DFT results

formula, symmetry, system, theory, E_CBM − E_VBM of the bands used (HSE06+SOC) [eV]
Rb2PtS2, Immm, "temperature: 300, bands: hse06, carriers: holes, doping: 19", r²SCAN's bands fitted to HSE06's (with spin-orbit coupling), 2.39
Li2Mg2Se3, R-3m, "temperature: 300, bands: hse06, carriers: holes, doping: 19", r²SCAN's bands fitted to HSE06's (with spin-orbit coupling), 3.55
1T-stannic selenide, -, -, r²SCAN's bands fitted to HSE06's (with spin-orbit coupling), 1.07
InTiTaO6, P42nm, "temperature: 300, bands: hse06, carriers: holes, doping: 19", r²SCAN's bands fitted to HSE06's (with spin-orbit coupling), 3.90
α-palladium dichloride, -, -, r²SCAN's bands fitted to HSE06's (with spin-orbit coupling), 2.33
Sr2BeN2, I4/mmm, "temperature: 300, bands: hse06, carriers: holes, doping: 19", r²SCAN's bands fitted to HSE06's (with spin-orbit coupling), 1.82
beryllium orthosilicate, R-3, "temperature: 300, bands: hse06, carriers: holes, doping: 19", r²SCAN's bands fitted to HSE06's (with spin-orbit coupling), 7.89
molybdenum sulfoselenide, P-6m2, "temperature: 300, bands: hse06, carriers: holes, doping: 19", r²SCAN's bands fitted to HSE06's (with spin-orbit coupling), 1.06
KNbN2, I-42d, "temperature: 300, bands: hse06, carriers: holes, doping: 19", r²SCAN's bands fitted to HSE06's (with spin-orbit coupling), 3.18
Rb2Pd3S4, Fddd, -, r²SCAN's bands fitted to HSE06's (with spin-orbit coupling), 2.33
KNbS2, P6_3/mmc, "temperature: 300, bands: hse06, carriers: holes, doping: 19", r²SCAN's bands fitted to HSE06's (with spin-orbit coupling), 1.38